Computed values

alpha-cristobalite SiO$_2$ (101) surface carrying 4.9 × 10¹⁴ single silanols/cm², band of the antisymmetric deformation of CH3 bonded to O (6 modes per cell) at the reacting site before the step O-Hf(OMe)3* → O-HfH(OMe)2* + H2C=O (earlier: Hf(OMe)4 monomer binds at O-H and loses OMe as MeOH), 1.6 nm² cell
functional: rev-vdW-DF2
remark: not checked against measurements
infrared intensity (per cell, field normal to the surface): 8.4 km/mol

amorphous InGaZnO$_4$ with a surface OH density of 6.9 nm⁻², band of the umbrella of CH3 bonded to Sn (2 modes per cell) at the reacting site after the step O-SnMe3* + H2O → O-SnMe2(OH)* + CH4 (earlier: SnMe4 binds at O-H and loses Me as CH4), 1.2 nm² cell
functional: r2SCAN+rVV10
remark: not checked against measurements; one small patch, and a learned potential made the glass; the product may have lower forms
infrared intensity (per cell, field normal to the surface): 2.0 km/mol